First-principles data

monoclinic Co1 S1 Y2 (space group P2₁/m, no. 11)
functional: hybrid DFT (HSE06)
net spin moment: 0.20 μ_B/atom

orthorhombic Ag2 Se2 Sn1 Te1(010) surface (space group Cmc2₁, no. 36), 3.8 Å thick layer
functional: hybrid DFT (HSE06)
calculated band gap: 1.76 eV

trigonal Ti5 V7 (space group P-3m1, no. 164)
functional: PET-OMat-S (machine-learned potential)
cell volume per atom: 15.2 A^3/atom

MgAuIn (space group F-43m), (110) surface, 4.5 Å film
functional: DFT (LDA)
remark: doubtful: it includes the strain energy of another functional's geometry
surface formation energy: 1.05 J/m^2

BaSnNb2O8 (space group C2/m), (100) surface, 9.0 Å film
functional: DFT-PBEsol
ionization energy: 6.03 eV

trigonal As2 K5 Rb1 (space group P3m1, no. 156)
functional: DFT (LDA)
remark: doubtful: it includes the strain energy of another functional's geometry
ΔEf: -0.36 eV per atom

rhombohedral Ag2 La1 Zn1 (space group R-3m, no. 166), neutral silver-on-zinc antisite, calculated in a cell of 32 atoms
functional: vdW-DF-cx
N(E) within ~0.4 eV of EF: 0.660 states/eV per atom

HfFeP (space group Pnma), (100) surface, 12.4 Å film
functional: DFT (r2SCAN)
work function φ: 4.80 eV

hexagonal Co6 Nb1 W1 (space group P-6m2, no. 187), neutral carbon at an interstitial site, calculated in a cell of 24 atoms
functional: BEEF-vdW
N(E) within ~0.4 eV of EF: 0.765 states/eV per atom
degree of spin polarisation around EF: -10.72 %
total spin magnetic moment of the cell: 4.608 μB
maximum local spin moment: 0.381 μB

stibnite Sb2S3 (space group Pnma)
functional: r²SCANh
calculated max. energy gap near EF: 1.921 eV
calculated gap between the highest occupied and lowest unoccupied levels: 1.921 eV
measured: band gap = 1.7 eV (antimonite)

KInSbH (space group R3m), neutral Sb vacancy, 52-atom cell
functional: r²SCAN+D4
remark: doubtful
total spin magnetic moment of the cell: 0.500 μB
maximum local spin moment: 0.009 μB

monoclinic Ca6 F1 O5(010) surface (space group C2/m, no. 12), 15.2 Å thick layer
functional: AM05
work function φ: 1.61 eV

AgCu2 (space group I4/mmm), neutral Ag-on-Cu antisite, 27-atom cell
functional: DFT (r2SCAN)
average outward breathing displacement of the defect's nearest neighbours: 0.065 Å
maximum change in position of a host atom: 0.241 Å

orthorhombic Cu1 Ge4 Ir3 Sr2 (space group C222, no. 21)
functional: DFT-PBEsol
N(E) within ~0.4 eV of EF: 0.573 states/eV per atom

Na5GaGe2 (space group P21/m), (100) surface, 11.1 Å film
functional: DFT (LDA)
N(E) within ~0.2 eV of EF: 0.130 states/eV per atom

hexagonal Li1 O2 Ta1(11-20) surface (space group P6₃/mmc, no. 194), 5.8 Å thick layer
functional: DFT (LDA)
electron affinity (EA): 2.96 eV

L21 NbRu₂Al, germanium on the aluminum site, substitution level 1/8
functional: DFT-PBEsol
substitutional energy: 0.84 eV

trigonal Al1 In1 P1 Sb1(11-20) surface (space group P3m1, no. 156), 6.3 Å thick layer
functional: mBEEF
ionization energy: 5.42 eV

tetragonal Mg1 Pt1 Rh2 (space group P4/mmm, no. 123), calcium on the magnesium site, substitution level 1/8
functional: vdW-DF2
remark: doubtful: it includes the strain energy of another functional's geometry
substitutional energy: 0.00 eV

BaAu2In (space group R-3m), Sr substituting for Ba, 1 in 8
functional: SG4
remark: doubtful: it includes the strain energy of another functional's geometry
substitutional energy: 0.06 eV

Ti2Ta2Ru3Cu (space group R3m), (11-20) surface, 6.6 Å film
functional: hybrid DFT (HSE06)
remark: doubtful: it includes the strain energy of another functional's geometry
surface formation energy: 2.41 J/m^2

hexagonal Ta1 Ti2 Zn6 (space group P6/mmm, no. 191), gold on the zinc site, substitution level 1/18
functional: BEEF-vdW
remark: doubtful: it includes the strain energy of another functional's geometry
substitutional energy: -0.14 eV

PdAuSb2 (space group P-3m1), (10-10) surface, 11.1 Å film
functional: r²SCAN+SOC
work function φ: 4.65 eV

RbKAuSb (space group P21/m), Ca substituting for Rb, 1 in 8
functional: DFT-PBEsol
remark: doubtful
total spin magnetic moment of the cell: 0.193 μB
maximum local spin moment: 0.013 μB